DFT results

| Compound | Symmetry | Case | Functional | Remark | Result |
|---|---|---|---|---|---|
| a-Si:H (10% H, H12Si108 cell) | - | reaction Si-Si + H2O → Si-OH + H-Si of one molecule with one Si-Si bond, cleaving one typical 2.35 Å bond, attacked Si 4-fold and leaving Si 4-fold coordinated by Si, angles to the bond at the leaving atom 98°, 100° and 102° | transition-state theory on r2SCAN+rVV10 | not checked against measurements; a learned potential made the glass; other bonds change too; may be several orders of magnitude too high; the highest of 3 saddles; no tunnelling or back reaction | log₁₀ k (k in s⁻¹, from the reactant complex, 25 °C) 0.0 |
| the gas-phase reaction Hf(MeCp)2(CH3)2 + B(OH)(OSiH3)2 → Hf(OB(OSiH3)2)(MeCp)2(CH3) + CH4 | - | second reactant: a molecular model of boron's hydroxyl; surface modeled: silica | transition-state theory with Eckart tunneling on ωB97M-V//ωB97X-D3(BJ) | not checked against measurements | log10 k at 100 °C (high-pressure limit, k in cm³ molecule⁻¹ s⁻¹) -20.8; log10 k at 200 °C (high-pressure limit, k in cm³ molecule⁻¹ s⁻¹) -20.2; log10 k at 300 °C (high-pressure limit, k in cm³ molecule⁻¹ s⁻¹) -19.7; log10 k at 400 °C (high-pressure limit, k in cm³ molecule⁻¹ s⁻¹) -19.4 |
| chlorine-assisted activation H2* + Cl* → HCl* + H* on Mo(110) precovered with 8.9 Cl per nm² | - | A = 1.12 nm² | RPBE//rev-vdW-DF2 | the layer rearranges into a higher form than its reference, and a lower one may exist; the barrier may be too high, as the path starts above the reactants' lowest state | reverse activation barrier from the separately adsorbed products 1.10 eV |
| near-interfacial V_O in an amorphous SiO2/InGaZnO4 bilayer, both layers amorphous | - | 6.4 Å into the amorphous InGaZnO4 from interface 1, total charge +2, reaction: H in the O vacancy + H on a nearby anion → the vacancy + H2 | HSE06 | one path at one site in one model; the reactants have a lower arrangement; not checked against measurements | Ea (forward) 1.01 eV; energy of reaction (final minus initial state) 0.60 eV |
| α-quartz SiO2 | P3221 | Cd on Si's site, net spin 4 μB at charge +2 and 3 μB at charge +1, in a metastable form at charge +1 | HSE06 | the same atoms are lower as another defect; the spin is unsure; such values missed their lab check | effective vibrational energy ħΩ of the charge +2 state along the +2/+1 configuration coordinate 21 meV; Franck–Condon relaxation energy in charge state +1 after a vertical transition from charge state +2 1.08 eV; Huang–Rhys factor in charge state +1, starting from the geometry of charge state +2 33; effective vibrational energy ħΩ of the charge +1 state along the +2/+1 configuration coordinate 25 meV |
| a free-standing (100) film of 4 cation layers cut from body-centred tetragonal (P42/mnm) ZnO | - | indexed on a 5.5 × 5.5 × 3.3 Å cell, bare | one-shot HSE06 on r2SCAN+rVV10 orbitals and geometries | this method missed its lab check; the k-mesh can miss a band edge | ionisation energy from the bulk band edge (mean of both faces) 7.13 eV |
| diffusion of the Si vacancy along the coincidence interface of tetragonal MoSi2(110) with two sheets of graphene | - | supercell with 4:13 surface unit cells, rotation angle 13.9°, in-plane strains in graphene of 2.1% and 1.8% | r2SCAN+rVV10 | the same calculation in r2SCAN missed its lab check; an idealized interface | energy barrier to migration along [-111] 0.58 eV; activation energy for in-plane migration normal to [-111] 0.58 eV; lowest-direction migration energy relative to bulk -0.01 eV; migration barrier in the easiest direction minus the bulk's, plus the segregation energy -1.74 eV |
| Cu interstitial in a-Cu50Ta50 | - | relaxed from the largest voids, site-averaged | PBEsol on r2SCAN geometries | the same calculation in r2SCAN missed its lab check; a learned potential made the glass; single hops understate the barrier to diffusion | minimum single-hop barrier 0.93 eV |
| gas-phase ion-pair formation e⁻ + InMe2I → InMeI⁺ + CH3⁻ + e⁻ | - | - | CCSD(T)//ωB97X-D3(BJ) | not checked against measurements | 0 K thermochemical threshold energy 9.24 eV |
| H2O2 oxidation of the Si–H bond of the Si model cluster SiH(SiH3)2–H in water | - | concerted oxidation pathway, an alternative to the lowest one located, 3 additional explicit waters, etchant concentration 1 mol/L | LC-ωPBE-D3(BJ)/SMD//B3LYP-D4 | this method missed its lab check; a closed shell was kept, though an open one is lower | Δ‡G at 25 °C (greatest increase from the reactants or any preceding local minimum) 207.7 kJ/mol |
| dissociative attachment process e + AsI3 → I + AsI2⁻ in the gas phase | - | - | B2GP-PLYP-D3(BJ)//ωB97X-D3(BJ) | not checked against measurements; a ground state's spin is unsure | 0 K thermochemical threshold energy -0.12 eV |
| AlBr3 adsorbed on Al-terminated Al3Ti(110) | - | - | rev-vdW-DF2 | this method missed its lab check | adsorption energy E_ads (negative = bound) -2.20 eV; formation energy (reference species: Al(s), HBr(g), H2(g)) -5.19 eV |